First-principles data

## Bi4TeS5, sheet
DFT (r2SCAN) results
remark: doubtful: it includes the strain energy of another functional's geometry
E_mix (reference: Bi2Te3 and Bi2S3 sheets of the same type): 53.78 meV per atom

## Bi2Te2S, sheet
PBE+D3(BJ) results
remark: doubtful: it includes the strain energy of another functional's geometry
E_mix (reference: Bi2Te3 and Bi2S3 sheets of the same type): 30.74 meV per atom